Task: estimate the r2SCAN+rVV10 result for SrAl2S4 [Cccm].
Answer: net magnetization 0.00 μB per atom

Task: estimate the r2SCAN+rVV10 with HSE06 band edges result for the HfSe2/MoTe2 vdW heterojunction.
Answer: electron barrier from MoTe2 into HfSe2 -0.952 eV

Task: estimate the r2SCAN+rVV10 with HSE06 band edges result for the BN/HfS2 vdW heterojunction.
Answer: electron barrier from HfS2 into BN 3.84 eV

Q: What does r2SCAN+rVV10 give for BiOBr(001) [P4/nmm] grown on SnO2(100) [P4_2/mnm]?
A: The work of separation is 0.217 J m-2, the shortest nearest-neighbor distance across the interface is 3.08 angstrom and the interface dipole (ID) is -0.0796 eV.

Task: estimate the r2SCAN+rVV10 with HSE06 band edges result for P6222 NbGe2(0001) on P6322 BaAl2O4(0001) (remark: this method failed a lab check: a barrier's change between two metals on one substrate).
Answer: n-type barrier height 2.15 eV and p-type barrier height 3.48 eV

Task: estimate the r2SCAN+rVV10 result for PtSn(10-10) [P6_3/mmc] grown on Sr2Nb5O9(001) [P4/mmm].
Answer: work of separation 1.27 J m-2, shortest nearest-neighbor distance across the interface 2.20 angstrom and CPD 3.46 eV

Q: What does r2SCAN+rVV10 with HSE06 band edges give for monolayer Bi2Se3 on Mg(0001) (remark: the sheet didn't stay whole; this method failed a lab check: a barrier's change between two contacts, against spectra)?
A: The p-type barrier height is 1.74 eV.

Task: estimate the r2SCAN+rVV10 result for R-3m Sr3V2O8(01-12) on I-42d CuInS2(110).
Answer: work of separation 0.955 J m-2, shortest nearest-neighbor distance across the interface 2.12 angstrom and interface dipole (ID) -1.52 eV

Task: estimate the r2SCAN+rVV10 result for P63/mcm Ta5N6(10-12) on Pbcn W2C(010).
Answer: work of separation 3.66 J m-2, shortest nearest-neighbor distance across the interface 2.03 angstrom and CPD -1.30 eV

Q: What does r2SCAN+rVV10 give for Fm-3m Al(111) on P-3m1 BaMg2P2(10-11), fit 2 (remark: this method failed a lab check: work of separation)?
A: The work of separation is 0.786 J m-2.

Q: What does r2SCAN+rVV10 give for F-43m CdSe(110) on R-3m Cs2O(0001), fit 2?
A: The work of separation is 0.307 J m-2, the shortest nearest-neighbor distance across the interface is 3.55 angstrom and the interface dipole (ID) is 2.51 eV.

Q: What does r2SCAN+rVV10 give for Ag2F(10-10) [P-3m1] grown on InGaP2(100) [P-4m2] [zincblende (110)] (remark: this method failed a lab check: work of separation)?
A: The work of separation is 1.59 J m-2.

Task: estimate the r2SCAN+rVV10 result for LaTaO4(100) [P2_1/c] grown on AlAs(110) [F-43m].
Answer: work of separation 1.27 J m-2, shortest nearest-neighbor distance across the interface 1.85 angstrom and interface dipole (ID) -1.99 eV

Q: What does DFT-HSE06 give for Ca2YNbO6 [P21/c]?
A: The calculated minimum vertical gap between the valence and conduction bands is 5.11 eV and the calculated band gap with SOC is 5.03 eV.

Task: estimate the r2SCAN+rVV10 with HSE06 band edges result for a film of InTaO4(010) [P2/c] on MgTa2O6(101) [P4_2/mnm].
Answer: hole barrier from InTaO4 into MgTa2O6 0.420 eV and electron barrier from MgTa2O6 into InTaO4 1.33 eV

Task: estimate the r2SCAN+rVV10 result for Hf(0001) [P6_3/mmc] grown on SrBiO3(10-1) [P2_1/c] (remark: this method failed a lab check: work of separation).
Answer: work of separation 5.02 J m-2